Simulation summary

1. Al2Sc3YN6 in #156, P3m1 chemical order, 8% hetero-pairs: DFT-PBEsol (remark: doubtful: it includes the strain energy of another functional's geometry) energy relative to the P3m1 order with 17% unlike pairs 2.356 meV/atom
2. ZnMgO2 in #156, P3m1 chemical order, 33% hetero-pairs: rigid-ion Morse (force field) energy relative to the P3m1 order with 17% unlike pairs -0.168 meV/atom
3. Al2GaN3 in #186: hybrid DFT (HSE06) (remark: doubtful: it includes the strain energy of another functional's geometry) energy relative to the P3m1 order with 17% unlike pairs 0.719 meV/atom
4. AlGaN2 in #156, P3m1 chemical order, 33% hetero-pairs: PW91 (remark: doubtful: it includes the strain energy of another functional's geometry) energy relative to the P3m1 order with 17% unlike pairs 0.792 meV/atom
5. AlGa2Sb3 in #186: DFT-PBE energy relative to the P3m1 order with 17% unlike pairs 0.675 meV/atom
6. In2PAs in #156, P3m1 chemical order, 33% hetero-pairs: DFT-PBEsol energy relative to the P3m1 order with 17% unlike pairs 0.253 meV/atom
7. MgZn2O3 in P63mc: PBE0 (remark: doubtful: it includes the strain energy of another functional's geometry) energy relative to the P3m1 order with 17% unlike pairs -2.090 meV/atom